First-principles data

[PBEsol+U] perovskite CrHoO3: electronic part of the relative permittivity (ε_el) = 5.45, min ω_opt(Γ) = 85 cm^-1, maximum phonon frequency ω_max at Γ (with NAC) = 704 cm^-1, lowest IR-active phonon frequency = 120 cm^-1, static birefringence = 0.26